Simulation summary

Dy<sub>2</sub>PtAl<sub>6</sub>Si<sub>4</sub> (R-3m)
functional: r2SCAN meta-GGA
C11: 174 GPa
C12: 63.4 GPa
C13: 52.0 GPa
C33: 159 GPa
C44: 56.3 GPa
C14: 12.8 GPa

MgGaAlO<sub>4</sub> (Imma)
functional: r2SCAN meta-GGA
C11: 367 GPa
C12: 78.4 GPa
C13: 158 GPa
C22: 383 GPa
C23: 146 GPa
C33: 318 GPa

TiTa<sub>5</sub>Nb<sub>4</sub> (C2/m)
functional: r2SCAN meta-GGA
C44: 45.9 GPa
C55: 49.1 GPa
C66: 45.9 GPa
C15: 1.7 GPa
C25: -0.5 GPa
C35: 0.6 GPa

SrLaO<sub>2</sub>I (Cmcm)
functional: r2SCAN+rVV10
C11: 104 GPa
C12: 19.5 GPa
C13: 21.0 GPa
C22: 48.8 GPa
C23: 20.1 GPa
C33: 110 GPa

NbPS (Immm)
functional: r2SCAN meta-GGA
C44: 69.3 GPa
C55: 108 GPa
C66: 83.9 GPa

Y<sub>6</sub>PtAg<sub>5</sub> (Cmmm)
functional: r2SCAN meta-GGA
C11: 121 GPa
C12: 55.3 GPa
C13: 61.0 GPa
C22: 119 GPa
C23: 61.6 GPa
C33: 112 GPa

titanium(II) sulfide (P-6m2)
functional: r2SCAN meta-GGA
C11: 243 GPa
C12: 87.9 GPa
C13: 87.6 GPa
C33: 350 GPa
C44: 144 GPa

Y<sub>6</sub>PdS<sub>4</sub> (Cmcm)
functional: r2SCAN meta-GGA
C44: 38.8 GPa
C55: 44.1 GPa
C66: 65.9 GPa